First-principles data

Y₂ScAg₃ (P4/mmm, no. 123) | r²SCAN | shear modulus μ: 30.6 GPa | modulus of elasticity in tension: 81.1 GPa | Poisson ratio: 0.33 | density: 6.73 g/cm^3 | bulk modulus B: 77.3 GPa | A_U: 0.22